First-principles data

* triclinic NbTaGeSe (space group P1): WC mixing energy relative to Nb2GeSe and Ta2GeSe in the Imm2 structure -0.919 meV per atom